At the r2SCAN level, Au₄Sr₃Si₄ (No. 71) shows a computed band gap of 0.00 eV.
At the HSE06 level, KRhF5 (Imma) shows a computed band gap of 2.70 eV.
According to HSE06, AlGaCu₂Se₄ (No. 121) has a computed band gap of 1.37 eV. In the lab, CuAl0.5Ga0.5Se2 (alloy) shows a band gap of 2.21 eV (single crystal, 10 K, from A exciton series, wavelength-modulated reflectivity).
According to HSE06, IrHg₂Li₂O₆ (No. 12) has a computed band gap of 1.32 eV.
According to HSE06, strontium cobaltite (No. 33) has a computed band gap of 2.91 eV.
At the HSE06 level, BiErO₄ (No. 15) (remark: 4f levels left out) shows a computed band gap of 2.16 eV.
According to r2SCAN, CaNiSb (I41md) has a computed band gap of 0.00 eV.
At the HSE06 level, V₅Ti₃MgO₁₆ (No. 1) shows a computed band gap of 1.42 eV.
According to HSE06, Na6(PO4)2·H2O (C2/c) has a computed band gap of 6.46 eV.
At the HSE06 level, Bi₂PdRuHf₂ (No. 122) shows a computed band gap of 0.55 eV.
According to HSE06, BeAl2S4 (I-4) has a computed band gap of 3.93 eV.
According to HSE06, C26H24CuN6O6 (P-1) has a computed band gap of 3.75 eV.
According to r2SCAN, ZnPtNi₁₄ (No. 38) has a computed band gap of 0.00 eV.
According to HSE06, Na2TiSiS5 (Cmc21) has a computed band gap of 2.17 eV.
According to HSE06, Cu₃YSr₂O₇ (No. 47) has a computed band gap of 0.00 eV.
According to HSE06, KGdSeS (R3m) has a computed band gap of 2.91 eV.